Simulation summary

Q: What does r2SCAN meta-GGA give for HgCd(CO3)2 (C2/c)?
A: The field gradient Vzz (Hg) is 11.8 ×10²¹ V/m², the field gradient's asymmetry (Hg) is 0.66, the quadrupole coupling size (Hg) is 110 MHz and the highest NQR line (Hg) is 59.1 MHz.

Task: estimate the r2SCAN+rVV10 result for BaIrSb2 (R-3m).
Answer: field gradient Vzz (Ir) 6.67 ×10²¹ V/m² and field gradient's asymmetry (Ir) 0.00